* a-SiO2 with a free-OH surface coverage of 1.4 groups/nm², etch step (*O)Si(OH)3 + H2O(g) → *OH + Si(OH)4(g) (H2O breaking the last Si-O back bond; once the site has reacted with 2 H2O), four-coordinate Si site, Si-O = 1.61/1.63/1.63/1.63 Å in the initial state, 1.63 Å bond dissociates, 1.45 nm² periodic cell: r2SCAN+rVV10 (remark: this method missed its lab check on barriers; one patch of a glass that a learned potential made; one site of one small amorphous model; the reference surface relaxed to a lower form; the surface is metastable, as it has a lower form) activation energy E_a with respect to the adsorbed reactant state 1.49 eV, ΔE_TS vs. isolated reactants 0.80 eV, backward activation energy E_a,b (adsorbed products as reference) 1.08 eV, overall reaction barrier, taken as the greatest climb from any state to a later one on the energy profile including desorption 1.68 eV
* beta-gallium oxide (C2/m, No. 12), Zn_Ga–Fe_Ga center, charge +1, spin 3/2, on the Ga site with 4 O at a mean 1.84 Å and the Ga site with 6 O at a mean 2.00 Å, about C1 symmetry, nucleus: O with 1 Fe at 1.72 Å, 1 Zn at 2.07 Å and 1 Ga at 2.10 Å, 1.72 Å from the atom with the most spin: PBEsol on HSE06 geometries (remark: the ground state is unsure) isotropic part of the ¹⁷O hyperfine tensor -6.68 MHz, uniaxial hyperfine constant b of the oxygen-17 nucleus (A∥ = a + 2b) 11.1 MHz, e²qQ/h for ¹⁷O -4.02 MHz, integrated spin magnetization in the atom's Voronoi volume 0.342 electrons
* α-alumina, Zr_Al–Zn_Al center, charge +1, spin 1/2, about C1 symmetry, nucleus: O with 3 Al at 1.86 to 1.94 Å and 1 Zn at 2.20 Å, 2.7 Å from the atom with the most spin: HSE06 oxygen-17 hyperfine interaction tensor eigenvalue closest to zero 0.30 MHz, intermediate-magnitude principal value of the ¹⁷O hyperfine tensor 0.49 MHz, ¹⁷O A-tensor eigenvalue of largest magnitude -13.6 MHz, core contribution to the ¹⁷O Fermi contact term 3.63 MHz
* bare Pnma-NiSi(010) (shortest cell edge along b), surface Ni atom (bonded to 4 Si, and to 2 C of the adsorbate; 0.1 Å above the adsorbate-free surface's top heavy atom) beside intact adsorbed RuCp2, θ = 0.89 nm⁻²: PBEsol ΔSCF on r2SCAN+rVV10 geometries (remark: its lab check passed, but had no case like this; the thin slab distorts; the surface is metastable, as it has a lower form; partly dissociated, with a bond stretched by over 18%) Ni 2p3/2 chemical shift referenced to the substrate's own Ni 2p3/2 line -0.70 eV
* cubic scandium oxide, H_i–V_O center, in the q = +1 charge state: r2SCAN (remark: such values missed their lab check; the H fills the vacancy) initial-state O 1s core-level binding-energy shift relative to the perfect crystal, averaged over 2 atoms 4.2 Å from the defect center 0.36 eV
* chlorine atom replacing rhodium at the Σ3 [1-10](111) symmetric tilt grain boundary in RhAl of CsCl type, substitutional at the most open Rh site, one solute per 0.61 nm²: r2SCAN (remark: not checked against measurements) energy of the segregated solute minus that of the solute on a substitutional site in bulk RhAl -1.36 eV
* Cl-modified Mo(110) (3.6 Cl nm⁻² added to the bare surface), recoil ejection of MoCl from the surface, MoCl with its shared ligands kicked outward normal to the surface, its Mo bonded to 10 surface Mo atoms and its Cl atoms making 2 bonds to surface Mo, Mo 1.92 Å under the uppermost atom, 0.84 nm², 0 K, one run at 9.604 eV recoil: r2SCAN molecular dynamics normal kinetic energy of MoCl at 146.63 fs 1.27 eV, normal kinetic energy of MoCl at 186.82 fs 0.83 eV, normal kinetic energy of MoCl at 235.14 fs 0.61 eV
* scandium-doped wurtzite Zn0.67Mg0.33O (8.33% of the cation sites) with 4.17% compensating cation vacancies, zero pressure, one Zn26Mg16Sc4O48 SQS, single-domain state: r2SCAN+rVV10 (remark: this method missed its lab check; uncertain, as one strain is very soft) piezoelectric coefficient d31 -37.6 pm/V, piezoelectric coefficient d15 -7.4 pm/V
* diamond-cubic germanium, Bi_Ge–B_Ge center, lowest-energy configuration for each charge state: r2SCAN relaxation volume in charge state 0 -5.3 Å3, dE_f/dε for biaxial strain in the (001) plane, tension positive, q = 0 31 meV/%, dE_f/dε for uniaxial stress ∥ [110] (ε > 0 in tension, q = 0, min. over orientations) 8 meV/%, maximum ∂E_form/∂ε over orientations, uniaxial tension along [110] with lateral relaxation, charge state 0 22 meV/%
* orthorhombic Hf0.5Zr0.5O2 between W(001) electrodes with 6.0 more O per nm², N on O's site (in the electrode's outer plane that the polarization points towards; nearest its centre are N at 0.0 Å, W at 1.9 Å and W at 1.9 Å) in a stack: PBEsol on r2SCAN geometries (remark: atoms' shifts narrowly missed their lab check; one small model of the interface; the stack has a lower, rebuilt form; includes a wider rearrangement of the stack; atoms move off their sites) W 4f ΔBE due to the defect (initial state, single atom, r = 3.5 Å from the defect centre) 0.07 eV, Zr 3d ΔBE due to the defect (initial state, single atom, r = 3.5 Å from the defect centre) 0.26 eV, defect-induced W 4f BE shift without final-state effects (one atom 3.6 Å from the defect center, 3rd highest signed value of the 3 site types there) -0.02 eV, initial-state W 4f CLS due to the defect, average of 2 atoms at r = 3.6 Å from the defect center, the 2nd highest of 3 sets at that distance 0.07 eV, initial-state ΔBE(W 4f) due to the defect (single atom, highest ΔBE of 3 site types 3.6 Å from defect center) 0.13 eV, O 1s ΔBE due to the defect (initial state, single atom, r = 3.6 Å from the defect centre) 0.34 eV
* antipolar orthorhombic (Pbca) HfO2 doped with 12.5 cat.% Gd, charge-compensated by oxygen vacancies on 3.12% of the O sites, -2% biaxial strain relative to the polar phase's (111) plane, lowest-energy orientation for this phase, one Hf28Gd4O62 SQS cell: r2SCAN+rVV10 average Bader charge per Gd atom 2.21 e, average Bader charge per Hf atom 2.72 e, average Bader charge per O atom -1.37 e
* a-Si3N4 with 4.3 F/nm² and 4.3 NH/nm², Al atom (bonded to 2 C and Cl, and to N of the surface) of intact adsorbed AlMe2Cl, θ = 0.86 nm⁻²: HSE06 ΔSCF on r2SCAN+rVV10 geometries (remark: its lab check passed, but had no case like this; one small patch, and a learned potential made the glass; the surface is metastable, as it has a lower form; its calibration, in a metal, may not carry over) Al 2p3/2 BE (vs. E_vac of the adsorbate-free surface, one-point calibration to experiment) 77.74 eV